monoclinic ZrO2 [P21/c], N on O's site next to a vacancy of O, charge -1, on the O site with 4 Zr at 2.15 to 2.27 Å | DFT (r2SCAN) (remark: such values missed their lab check, which had only other elements) | Zr 3d binding energy shift relative to defect-free bulk in the initial-state approximation (single atom 1.7 Å from the defect centre): -0.77 eV | Zr 3d binding energy shift relative to defect-free bulk in the initial-state approximation (single atom 1.8 Å from the defect centre): -0.97 eV | initial-state Zr 3d core-level binding-energy shift relative to the perfect crystal (single atom 2.9 Å from the defect center, lower value of the 2 inequivalent sites at that distance): -0.60 eV | initial-state ΔE<sub>B</sub>(Zr 3d) w.r.t. perfect crystal (one atom at r = 2.9 Å from defect center, higher-valued of 2 site types at this r): -0.48 eV | Zr 3d ΔBE (initial state, defective minus perfect crystal, 2-atom average at 3.3 Å from the defect center): -0.32 eV